DFT results

SiO2 layer on Si0.75Ge0.25(001) strained to match silicon in-plane, Si dangling bond (backed by two Si and one Ge, a centre of the Pb family) near the interface, 0.9 Å into the Si0.75Ge0.25 from interface 1, total charge 0, reaction: Si-F + H2O → Si-OH + HF / DFT-HSE06 (remark: one path at one site in one model; the reactants have a lower arrangement; not checked against measurements) / initial-state energy relative to the isolated neutral passivated site and gas-phase H2O: 0.23 eV
N_2O≡Si dangling bond near the Si(001)/Si4O5N2 interface, 1.9 Å into the amorphous Si4O5N2 from interface 1, total charge 0, reaction: Si-F + H2O → Si-OH + HF / DFT-r2SCAN (remark: one path at one site in one model; not checked against measurements) / initial-state energy relative to the isolated neutral passivated site and gas-phase H2O: -0.41 eV / transition-state energy relative to the isolated neutral passivated site and gas-phase H2O: 1.55 eV / energy of the final state with respect to the neutral passivated site alone and a free H2O molecule: -0.12 eV
Si dangling bond with two Si and one O back bonds near the Si(001)/HfO2 interface, 0.6 Å into the Si from interface 2, the lower (001) face of Si against HfO2, total charge 0, reaction: among the atoms of Si-F + H2O, a step that breaks Si-F, Hf-O, O-Hf, Hf-O and O-H and forms Si-O, O-Hf, O-H, Hf-F and Hf-O / RPBE (remark: one path at one site in one model; an end point may not be fully relaxed; not checked against measurements) / initial-state energy relative to the isolated neutral passivated site and gas-phase H2O: -0.18 eV
silicon dangling-bond defect with one germanium, one oxygen and one silicon neighbor close to the interface of SiO2 on Si0.5Ge0.5(001) strained to the silicon lattice constant, 0.7 Å into the Si0.5Ge0.5 from interface 2, total charge 0, reaction: Si-H + H2O → Si-OH + H2 / HISS (remark: one path at one site in one model; the bonds that change differ from those named; an end point may not be fully relaxed; not checked against measurements) / initial-state energy relative to the isolated neutral passivated site and gas-phase H2O: 0.39 eV / transition-state energy relative to the isolated neutral passivated site and gas-phase H2O: 2.15 eV / energy of the final state with respect to the neutral passivated site alone and a free H2O molecule: 0.51 eV
a Ge dangling bond (backed by three Ge) near the interface of GeO2 on Ge(001), 0.9 Å into the Ge from interface 1, total charge 0, reaction: Ge-F + H2O → Ge-OH + HF / RPBE (remark: one path at one site in one model; not checked against measurements) / initial-state energy relative to the isolated neutral passivated site and gas-phase H2O: 0.38 eV / energy of the final state with respect to the neutral passivated site alone and a free H2O molecule: 0.51 eV